DFT results

O vacancy in Cd3SiO5 [P4/nmm] (site 2c at 0.25 0.25 0.89, in the growth that favours it most) was studied in r2SCAN with HSE06 band edges (remark: further charges may be stable), where its formation energy with Fermi level in mid gap equals -1.05 eV.

Within r2SCAN, the (11-20) surface of Zr3Pd4 [R-3] (ending in Zr over Pd) is found to have a work function of 3.61 eV.